Computed values

* hydroxyl-terminated wurtzite ZnO(0001) with bridging OH at a surface density of 5.6 nm⁻², N atom (bonded to 2 C and Si, and to Zn of the surface) of intact adsorbed SiMe3(NMe2), adsorbed at a surface density of 0.92 × 10¹⁴ per cm²: PBEsol ΔSCF on r2SCAN+rVV10 geometries (remark: its lab check passed, but had no case like this; the slab has an unscreened polarization field; the slab's own field lowers the top's lines by roughly 0.2 eV against the substrate's; a bond of the surface opens) binding energy Eb of the nitrogen 1s level with respect to the vacuum level of the surface without adsorbates (calibrated to one measured line) 403.11 eV
* bare monoclinic ZrO2(-111), C atom (bonded to 3 H and N; one of 4 alike) of intact adsorbed Hf(NEtMe)4, coverage 0.75 per nm²: PBEsol ΔSCF on r2SCAN+rVV10 geometries (remark: not checked against measurements) core-level C 1s binding-energy shift relative to C bonded to 3 H and N in gaseous Hf(NEtMe)4, a mean over 4 such atoms -0.81 eV
* bare Al(111), ordered monolayer of the amine C4H11N (R-NH2 → RNH2*, R = butyl), 4.84 molecules per nm², 1 per cell: rev-vdW-DF2 (remark: not checked against measurements) φ (uncoated substrate) 4.30 eV
* lone N ad-atom on Zr(0001): PBEsol (remark: not checked against measurements; one such structure, met by chance) ΔE_ads relative to the free atom, after incorporation into or rearrangement of the surface -9.206 eV
* amorphous oxide with a metal composition of In:Ga:Zn = 1:4:1, O atom (bonded to 1 In and 2 Ga; 2.53 Å from the defect) at an O vacancy (charge +2; the missing O was bonded to 2 Ga and 1 Zn; nearest metals Ga at 2.0 Å, Ga at 2.3 Å, Ga at 2.6 Å, Zn at 2.7 Å and In at 3.4 Å): r²SCAN (remark: not checked against measurements; a learned potential made the glass; includes a lasting rearrangement of the glass; without the cell's charged background, about 0.2 eV higher per unit of positive charge; with the core hole its sign may differ) initial-state oxygen 1s core-electron binding energy minus its mean value in the film without defects 0.15 eV, change in the atom's initial-state O 1s binding energy on introducing the defect 0.43 eV
* perovskite-type BaTiO3 in which calcium replaces 2 of the barium atoms and hafnium replaces 2 of the titanium atoms in 8 formula units, one fully relaxed SQS supercell, Cm symmetry, apc ≤ bpc ≤ cpc: LDA (remark: the same calculation in r2SCAN+rVV10 missed its lab check; the cell is polar, so this may be a frozen ferroelectric's response) soft phonon frequency for polarization along a 69 cm^-1, soft-mode frequency along the b axis 69 cm^-1, ω_soft (E ∥ c) 166 cm^-1, Δε_soft/ε_ion along a 0.14, soft-mode fraction of the ionic dielectric constant along b 0.14, soft-mode dielectric strength normalised to the sum over all polar phonons (E ∥ c) 0.10
* Ru (space group P6_3/mmc), randomly placed Zr atoms on Ru sites, concentration of 6.2 per 100 host sites: PBEsol mass density 12.2 g/cm3, volume change relative to the perfect crystal with the same number of lattice sites (uncertainty at least 0.5 percentage points) 3.2 %
* AlF3, recoiling Al atom, α-AlF3 structure, bonded to 6 F, 176-atom supercell at 0 K, recoil about 3° from [10-10] and 40° from the nearest bond direction, passing 1.1 Å from the F atom 1.4 Å ahead, single trajectory at a 81 eV recoil: r2SCAN molecular dynamics displacement of the primary knock-on atom from its lattice site at 3.28 fs 0.78 Å, displacement of the primary knock-on atom from its lattice site at 4.72 fs 1.10 Å, displacement of the primary knock-on atom from its lattice site at 7.28 fs 1.64 Å, displacement of the primary knock-on atom from its lattice site at 11.01 fs 2.41 Å, displacement of the primary knock-on atom from its lattice site at 15.95 fs 3.40 Å, displacement of the primary knock-on atom from its lattice site at 23.67 fs 4.56 Å